Computed values

We ran MEAM (force field) on the (11-20) face of trigonal MnCoNi [P3m1, #156] (3.6 Å thick layer) and found that its specific surface energy is 1.8 J m⁻².

We ran SevenNet-l3i5+D3(BJ) (machine-learned potential) on the (11-20) face of rhombohedral MgZnSe2 [R3m, #160] (8.2 Å thick layer) and found that its specific surface energy is 0.6 J m⁻².

When the (110) face of rutile-type SiO2 (5.9 Å thick layer) is calculated with DFT-LDA (remark: doubtful: it includes the strain energy of another functional's geometry), the specific surface energy is 1.3 J m⁻². Experiment gives SiO2 (amorphous) a mean surface energy of 0.27 J/m² (surface enthalpy).

When the (10-10) face of rhombohedral FePd [R-3m, #166] (4.6 Å thick layer) is calculated with DFT (PBEsol), the specific surface energy is 2.0 J m⁻².

We ran DFT (r2SCAN) on the (110) surface of RuO2 [Pa-3] (3.4 Å film) and found that its specific surface energy is 1.6 J m⁻².

When the (110) face of cubic ScGa [Pm-3m, #221] (14.2 Å thick layer) is calculated with DFT (PBE), the specific surface energy is 1.1 J m⁻².

When the (110) face of rock-salt CdSe (9.9 Å thick layer) is calculated with DFT (r2SCAN), the specific surface energy is 0.6 J m⁻².

When the (11-20) face of rhombohedral Pb4CdSTe4 [R3m, #160] (6.6 Å thick layer) is calculated with DFT (PBEsol), the specific surface energy is 0.4 J m⁻².